Simulation summary

At the GGA-PBEsol level, Pt1 Ru1 Ti1 Zn1 (space group No. 216) shows a formation energy from the elements of -0.66 eV per atom.

According to HSE, BaSrTaNbO6 (space group F-43m) (remark: doubtful: it includes the strain energy of another functional's geometry) has a formation energy from the elements of -2.90 eV per atom.

According to r²SCAN+D3(BJ), Cu1 O2 Sn1 (space group No. 11) (remark: doubtful: it includes the strain energy of another functional's geometry) has a formation energy from the elements of -1.02 eV per atom.

At the r²SCAN level, CsZnH3 (space group Pm-3m) shows a formation energy from the elements of 0.01 eV per atom.